Simulation summary

Hf6AlAs2 (P-62m) by MS-B86bl => volume per atom 19.3 Å³/atom
Mg5RhAg (P4/mmm) by r²SCAN+rVV10 => mean density of states in a window of roughly ±0.4 eV centred on EF 0.382 states/eV per atom
cesium pentafluoroaluminate (P4/mmm, no. 123), gallium incorporated on the aluminum sublattice (GaAl), 1 of 4 replaced by HSE06 => computed largest energy gap near the Fermi level 7.668 eV, computed HOMO-LUMO energy gap ΔEHL 7.668 eV
Ba1 Fe1 Mn1 P2, (100) film, about 8 Å thick, with vanadium in place of the outermost manganese by PBEsol => mean density of states in a window of roughly ±0.2 eV centred on EF 0.715 states/eV per atom, spin polarisation of the electronic states near the Fermi level -20.76 %, largest atomic spin magnetic moment 1.879 μ_B
In3Al2Ga2P2As5 (Cm) by PBEsol => computed bandgap 0.61 eV
Al2 Se1 Si1 (I-42d, no. 122) by SevenNet-l3i5 (machine-learned potential) => C44 23.61 GPa, Poisson's ratio from the Hill-averaged bulk and shear moduli 0.343, aggregate compressional wave velocity VP 5.621 km s⁻¹, polycrystalline shear wave velocity 2.749 km s⁻¹, Debye temperature derived from elastic moduli 318.2 K
Pb2 S1 Se1 (Pm, no. 6), neutral selenium antisite on the sulfur site (SeS) (site 1 of 3), pure-element reservoirs, 24-atom supercell by HSE06 (remark: doubtful: it includes the strain energy of another functional's geometry) => ΔEf -0.07 eV
BaCa3Pd (Pm-3m), neutral Pd vacancy, 40-atom cell by v2-sregTM => mean density of states in a window of roughly ±0.4 eV centred on EF 0.942 states/eV per atom
Au1 Pt2 Zn3(110) slab (P4/mmm, no. 123), 6.0 Å thick film by PBEsol => mean density of states in a window of roughly ±0.2 eV centred on EF 0.371 states/eV per atom
Hf3 S2 Se6 Ta1 (P2/m, no. 10) by r²SCAN+D3(BJ) => mean density of states in a window of roughly ±0.4 eV centred on EF 0.284 states/eV per atom, shear modulus (VRH average) 26.63 GPa, modulus of elasticity (Hill average) 64.39 GPa, Poisson's ratio from the Hill-averaged bulk and shear moduli 0.209
Bi2 O2 Sr2 Te3 (C2/m, no. 12) by r²SCAN => computed bandgap 1.15 eV
Ca4 Sc1 Te8 Y3 (R-3m, no. 166), tantalum incorporated on the yttrium sublattice (TaY), 1 of 6 replaced by PBEsol => mean density of states in a window of roughly ±0.4 eV centred on EF 0.400 states/eV per atom
La1 Te3 Zr1 (C2/m, no. 12), titanium incorporated on the zirconium sublattice (TiZr), 1 of 6 replaced by PBEsol => energy of substitution 0.59 eV
Co5 Ir1 Rh2 (I4/mmm, no. 139) by BEEF-vdW (remark: doubtful: it includes the strain energy of another functional's geometry) => enthalpy of formation 0.06 eV per atom
Ba3Al2Sn2 (Immm), (100) surface, 11.4 Å film by HSE06 => workfunction 3.17 eV
Bi1 Pd14 Zr1 (P4/mmm, no. 123), neutral vacancy on the palladium sublattice (VPd) (site 3 of 5), 32-site supercell by r²SCAN => mean density of states in a window of roughly ±0.4 eV centred on EF 0.953 states/eV per atom
lithium bismuthate (R3c, no. 161), tungsten incorporated on the bismuth sublattice (WBi), 1 of 8 replaced by r²SCAN+rVV10 (remark: doubtful: it includes the strain energy of another functional's geometry) => energy of substitution -5.66 eV
Al1 As5 In6 P2 (R3m, no. 160) by PBEsol => enthalpy of formation -0.22 eV per atom
Pb1 Se2 Sr1 (P4/mmm, no. 123) by vdW-DF3-opt2 (remark: doubtful: it includes the strain energy of another functional's geometry) => enthalpy of formation -1.37 eV per atom
Au2 K2 Te4 Th1(100) slab (C2/m, no. 12), 8.1 Å thick film by HSEsol => computed bandgap 1.03 eV
Cs4 F3 H1 (Pm-3m, no. 221), oxygen incorporated on the fluorine sublattice (OF), 1 of 12 replaced by SevenNet-l3i5 (machine-learned potential) => energy of substitution 3.68 eV
Cu3 Ge1 O4(110) slab (Pmn21, no. 31), 8.3 Å thick film by r²SCAN => surface energy 0.66 J m-2
uranium dibismuthide (P4/nmm, no. 129) by HSE12 (remark: not the ground state) => mean density of states in a window of roughly ±0.2 eV centred on EF 0.287 states/eV per atom, spin polarisation of the electronic states near the Fermi level 5.61 %, largest atomic spin magnetic moment 2.058 μ_B; vs experiment: ordered moment 2.1 μB (for U, 80 K)
Au4 La1 Mg2 Zn1(11-20) slab (R-3m, no. 166), 11.3 Å thick film by HSEsol (remark: doubtful: it includes the strain energy of another functional's geometry) => surface energy 1.04 J m-2